Computed values

monoclinic NiRu$_2$TiSi$_4$ (Pm) by PBEsol (remark: doubtful: the average over energy may be far from the value at the Fermi level itself, and can even change the other way) => electronic density of states near the Fermi level (within about 0.2 eV) 0.475 states/eV per atom
Pt3PdGe2Si2 (Pm), +1.6% uniaxial strain along [100], other dimensions held by rev-vdW-DF2 => electronic density of states near the Fermi level (within about 0.2 eV) 0.259 states/eV per atom
antiperovskite Sc3AlC (Pm-3m) by PBE (remark: doubtful) => electronic density of states near the Fermi level (within about 0.2 eV) 0.198 states/eV per atom
orthorhombic NbTaZrN$_3$ (Imm2), +2.4% biaxial strain in the (001) plane by LDA => electronic density of states near the Fermi level (within about 0.2 eV) 0.423 states/eV per atom, strain energy 19.86 meV atom⁻¹, average in-plane stress (tensile positive) 11.85 GPa
tetragonal CdCaO$_2$ (P4/mmm) by RPBE => electronic density of states near the Fermi level (within about 0.2 eV) 0.083 states/eV per atom
ZrTe2, sheet, on the lattice of TiTe2 by r2SCAN => electronic density of states near the Fermi level (within about 0.2 eV) 0.358 states/eV per atom
cubic elemental iron (Fe) (Im-3m), -1.6% biaxial strain in the (001) plane by LDA => electronic density of states near the Fermi level (within about 0.2 eV) 1.061 states/eV per atom, mean Fermi speed 4.202 10⁵ m/s, electron spin polarization in an energy window around E$_F$ 28.27 %, highest spin magnetic moment among all atomic sites 1.922 Bohr magnetons, strain energy 5.639 meV atom⁻¹, average in-plane stress (tensile positive) -5.305 GPa [expt.: unstrained Fe (Im-3m): ordered moment 2.18 μB (for Fe, net of 3d and 4s parts, neutron diffraction)]
rhombohedral AlBNAs (R3m), at 2 GPa by PBEsol => electronic density of states near the Fermi level (within about 0.2 eV) 0.150 states/eV per atom
hcp Li (P63/mmc) by AM05 => electronic density of states near the Fermi level (within about 0.2 eV) 0.492 states/eV per atom, mean Fermi speed 7.638 10⁵ m/s
tetragonal MnAuSrAs$_2$ (I-4m2) by PBEsol => electronic density of states near the Fermi level (within about 0.2 eV) 0.270 states/eV per atom, electron spin polarization in an energy window around E$_F$ 49.48 %, highest spin magnetic moment among all atomic sites 3.596 Bohr magnetons
PtNi3Si2 (P-3m1) by PBEsol => electronic density of states near the Fermi level (within about 0.2 eV) 0.554 states/eV per atom
TiWN (P31m), -1.2% biaxial strain in the (0001) plane by LDA => electronic density of states near the Fermi level (within about 0.2 eV) 0.418 states/eV per atom